Formula, Space group, Theory, Remark, Energy relative to the F-43m order [meV/atom]
TiSiO4 (titanium orthosilicate), No. 91, r²SCAN, -, 14.58
BaO6ScSrTa, No. 131, GGA-PBEsol, -, -1.882
AlLaO6PbTi, No. 131, HSE, doubtful: it includes the strain energy of another functional's geometry, 14.85
MnPtSb, No. 129, LDA, doubtful: it includes the strain energy of another functional's geometry, 242.2